{"formula": "LiCoBr2F", "sg": "No. 12", "xc": "r²SCAN+U", "density [g/cm³]": 4.16, "energy above competing phases [meV/atom]": 23}
{"formula": "Li5BiO", "sg": "No. 63", "xc": "r2SCAN meta-GGA", "density [g/cm³]": 3.79, "energy above competing phases [meV/atom]": 49, "cohesive energy [eV/atom]": 3.02}
{"formula": "Li2CaB6Te2", "sg": "No. 41", "xc": "r²SCAN+rVV10", "density [g/cm³]": 3.51, "energy above competing phases [meV/atom]": 199, "cohesive energy [eV/atom]": 4.86}
{"formula": "Cr2Si", "sg": "Pnma", "xc": "r2SCAN meta-GGA", "density [g/cm³]": 5.50, "energy above competing phases [meV/atom]": 87, "cohesive energy [eV/atom]": 3.99, "states at Fermi level [per eV per atom]": 0.50}
{"formula": "YZn4Ge2", "sg": "No. 136", "xc": "r2SCAN meta-GGA", "density [g/cm³]": 6.77, "energy above competing phases [meV/atom]": 93, "cohesive energy [eV/atom]": 2.80, "states at Fermi level [per eV per atom]": 0.19}
{"formula": "SrYGaTe4", "sg": "No. 12", "xc": "r2SCAN meta-GGA", "density [g/cm³]": 4.97, "energy above competing phases [meV/atom]": 19, "cohesive energy [eV/atom]": 3.87}
{"formula": "MnBr2", "sg": "R-3m", "xc": "r²SCAN+U+rVV10", "density [g/cm³]": 4.41, "lab value": "MnBr2 (CdI2 type, P-3m1): density 4.385 g/cm³ (298 K, pycnometry in toluene)"}
{"formula": "SrGaO", "sg": "P21/m", "xc": "r2SCAN meta-GGA", "density [g/cm³]": 5.44, "cohesive energy [eV/atom]": 4.39, "states at Fermi level [per eV per atom]": 0.15}
{"formula": "iron(III) sulfide (Fe2S3)", "sg": "No. 9", "xc": "r2SCAN meta-GGA", "density [g/cm³]": 3.21, "cohesive energy [eV/atom]": 4.10, "lab value": "Fe2S3 (phase not stated): density 4.3 g/cm³ (293 K)"}
{"formula": "AgGa2ZrO6", "sg": "No. 7", "xc": "r2SCAN meta-GGA", "density [g/cm³]": 6.32, "energy above competing phases [meV/atom]": 81, "cohesive energy [eV/atom]": 5.26, "states at Fermi level [per eV per atom]": 0.11}
{"formula": "Ti2GeO3", "sg": "P4/mmm", "xc": "r²SCAN+U", "density [g/cm³]": 4.63, "energy above competing phases [meV/atom]": 353, "states at Fermi level [per eV per atom]": 0.43}
{"formula": "V2CrNi", "sg": "No. 131", "xc": "r2SCAN meta-GGA", "density [g/cm³]": 7.13, "energy above competing phases [meV/atom]": 47, "cohesive energy [eV/atom]": 4.46, "states at Fermi level [per eV per atom]": 0.86}
{"formula": "Mg4VO5", "sg": "No. 166", "xc": "r2SCAN meta-GGA", "density [g/cm³]": 4.04, "energy above competing phases [meV/atom]": 7, "cohesive energy [eV/atom]": 5.40}
{"formula": "BiAuTeSe", "sg": "No. 8", "xc": "r²SCAN+rVV10", "density [g/cm³]": 9.66, "cohesive energy [eV/atom]": 3.00, "states at Fermi level [per eV per atom]": 0.241}
{"formula": "ScCrTaO7", "sg": "No. 4", "xc": "r²SCAN+rVV10", "density [g/cm³]": 4.94, "energy above competing phases [meV/atom]": 35, "cohesive energy [eV/atom]": 6.39}
{"formula": "CoMoTeO6", "sg": "No. 18", "xc": "r²SCAN+U+rVV10", "density [g/cm³]": 5.44, "energy above competing phases [meV/atom]": 12}
{"formula": "nickel chromite (NiCr2O4)", "sg": "No. 74", "xc": "r²SCAN+U", "density [g/cm³]": 5.21, "energy above competing phases [meV/atom]": 22, "lab value": "NiCr2O4 (spinel, Fd-3m): density 5.27 g/cm³"}
{"formula": "NbGe6", "sg": "No. 143", "xc": "r2SCAN meta-GGA", "density [g/cm³]": 5.83, "energy above competing phases [meV/atom]": 140, "cohesive energy [eV/atom]": 4.24, "states at Fermi level [per eV per atom]": 0.18}
{"formula": "CaMnO3", "sg": "Cmcm", "xc": "r2SCAN meta-GGA", "density [g/cm³]": 4.64, "energy above competing phases [meV/atom]": 47, "cohesive energy [eV/atom]": 5.35}
{"formula": "Co2Sc2Se5", "sg": "No. 2", "xc": "r²SCAN+rVV10", "density [g/cm³]": 4.96, "energy above competing phases [meV/atom]": 136, "cohesive energy [eV/atom]": 4.64}
{"formula": "CrAg", "sg": "P4/mmm", "case": "no spin", "xc": "r2SCAN meta-GGA", "density [g/cm³]": 9.30, "cohesive energy [eV/atom]": 2.21, "states at Fermi level [per eV per atom]": 1.32}
{"formula": "AuInMoS4", "sg": "P21", "xc": "r²SCAN+rVV10", "density [g/cm³]": 5.64, "energy above competing phases [meV/atom]": 89, "cohesive energy [eV/atom]": 4.16}
{"formula": "Ba6AuScAl2Ta2O18", "sg": "Immm", "xc": "r2SCAN meta-GGA", "density [g/cm³]": 7.47, "energy above competing phases [meV/atom]": 51, "cohesive energy [eV/atom]": 6.08}
{"formula": "Ba2SnGeO6", "sg": "P212121", "xc": "r2SCAN meta-GGA", "density [g/cm³]": 5.83, "energy above competing phases [meV/atom]": 37, "cohesive energy [eV/atom]": 5.27}